With DFT (r2SCAN), we obtain for an O atom (bonded to 1 In and 2 Ga; 3.65 Å from the defect) at interstitial H (charge -1; as H on metal; nearest metals Ga at 1.8 Å, In at 2.0 Å, Ga at 2.8 Å, Ga at 3.0 Å and Ga at 3.2 Å) in amorphous InGaZnO_x (In/Ga/Zn molar ratio 2/3/1) (remark: not checked against measurements; a learned potential made the glass; usually not the lowest form at this charge; without the cell's charged background, about 0.2 eV higher per unit of positive charge; with the core hole its sign may differ) an initial-state oxygen 1s core-electron binding energy minus its mean value in the film without defects of -0.23 eV and an initial-state O 1s core-level binding energy shift relative to the same atom in the defect-free structure of -0.40 eV.

With DFT (r2SCAN), we obtain for an O atom (bonded to 1 In and 2 Ga; 3.00 Å from the defect) at interstitial H (charge -1; as a hydroxyl; nearest metals Ga at 2.5 Å, Ga at 2.6 Å, In at 2.8 Å, Ga at 3.1 Å and Ga at 3.1 Å) in amorphous InGaZnO_x (In/Ga/Zn molar ratio 2/1/1) (remark: not checked against measurements; a learned potential made the glass; it may ionize in a larger cell; metals trap two of the electrons, and in HSE06 such forms are almost never as stable as charge +1; includes a lasting rearrangement of the glass; without the cell's charged background, about 0.2 eV higher per unit of positive charge; with the core hole its sign may differ) an initial-state oxygen 1s core-electron binding energy minus its mean value in the film without defects of 0.03 eV and an initial-state O 1s core-level binding energy shift relative to the same atom in the defect-free structure of -0.16 eV.